{"formula": "Ti4NbWAl6", "sg": "C2/m", "xc": "r2SCAN meta-GGA", "lowest optical phonon at the zone centre (negative if imaginary) [cm⁻¹]": 65.43}
{"formula": "RbO₂Cl", "sg": "C2/c", "xc": "MACE-MPA-0 (machine-learned potential)", "remark": "doubtful: it relaxed to a cell whose proportions differ from the given one's by over 8%", "lowest optical phonon at the zone centre (negative if imaginary) [cm⁻¹]": 40.21}
{"formula": "TaPd", "sg": "P4/nmm", "xc": "optB88-vdW", "lowest optical phonon at the zone centre (negative if imaginary) [cm⁻¹]": 124.1}
{"formula": "stannite SnCdCu₂S₄", "xc": "PET-MAD-S 1.6 (machine-learned potential)", "lowest optical phonon at the zone centre (negative if imaginary) [cm⁻¹]": 62.55}
{"formula": "SnNiO₃", "sg": "R3̄", "case": "under uniaxial strain of -0.75% in the [112̄0] direction", "xc": "PET-OMat-S (machine-learned potential)", "lowest optical phonon at the zone centre (negative if imaginary) [cm⁻¹]": 138.0}
{"formula": "CdZn2S2Se", "sg": "C222", "xc": "r2SCAN meta-GGA", "lowest optical phonon at the zone centre (negative if imaginary) [cm⁻¹]": 27.74}
{"formula": "ordered Ga₀.₂Al₀.₈P", "sg": "I4̄", "xc": "PET-MAD-S 1.6 (machine-learned potential)", "lowest optical phonon at the zone centre (negative if imaginary) [cm⁻¹]": 138.5}
{"formula": "SnLi₃", "sg": "Fm3̄m", "case": "at 3 GPa", "xc": "PET-OMAD-S (machine-learned potential)", "lowest optical phonon at the zone centre (negative if imaginary) [cm⁻¹]": 239.8}
{"formula": "rock-salt BaTe", "sg": "Fm-3m", "case": "+3% biaxial strain in the (110) plane, other dimensions held", "xc": "PET-OMat-S (machine-learned potential)", "lowest optical phonon at the zone centre (negative if imaginary) [cm⁻¹]": 67.48}
{"formula": "CdO", "sg": "Fm-3m", "case": "-1.5% biaxial strain in the (110) plane", "xc": "r2SCAN meta-GGA", "lowest optical phonon at the zone centre (negative if imaginary) [cm⁻¹]": 254.9}
{"formula": "Al₂YScN₄", "sg": "P2/m", "xc": "PET-OMAD-S (machine-learned potential)", "lowest optical phonon at the zone centre (negative if imaginary) [cm⁻¹]": 114.6, "mean lattice thermal conductivity at 300 K [W/(m K)]": 8.105, "mean lattice thermal conductivity at 300 K with a single isotope of each element [W/(m K)]": 8.106}
{"formula": "Ni₂Ru₂Mo", "sg": "I4mm", "case": "shear strain of +3% between the [001] and [110] directions", "xc": "GGA-PBEsol", "lowest optical phonon at the zone centre (negative if imaginary) [cm⁻¹]": 113.2}
{"formula": "Ba₃As₂P₄N₈O₆", "sg": "P1̄", "case": "under uniaxial strain of -2.4% in the [001] direction", "xc": "r2SCAN meta-GGA", "lowest optical phonon at the zone centre (negative if imaginary) [cm⁻¹]": 59.26, "mean electronic relative permittivity": 3.712, "long-wavelength refractive index (mean over directions)": 1.927}
{"formula": "GeSiO4", "sg": "I41md", "case": "-2% uniaxial strain along [110]", "xc": "r2SCAN meta-GGA", "lowest optical phonon at the zone centre (negative if imaginary) [cm⁻¹]": 203.1, "mean lattice thermal conductivity at 300 K [W/(m K)]": 34.84, "lattice thermal conductivity across the c axis at 300 K [W/(m K)]": 31.16, "lattice thermal conductivity along the c axis at 300 K [W/(m K)]": 42.18, "mean lattice thermal conductivity at 300 K with a single isotope of each element [W/(m K)]": 36.23}
{"formula": "Si₂CN₄", "sg": "Aea2", "case": "(001) biaxial strain, ε_∥ = +1%, ε_⊥ = 0", "xc": "r2SCAN meta-GGA", "lowest optical phonon at the zone centre (negative if imaginary) [cm⁻¹]": 119.4, "mean electronic relative permittivity": 3.348, "long-wavelength refractive index (mean over directions)": 1.830}
{"formula": "Ba5In", "sg": "P4/mmm", "xc": "MACE-MPA-0 (machine-learned potential)", "lowest optical phonon at the zone centre (negative if imaginary) [cm⁻¹]": 25.99}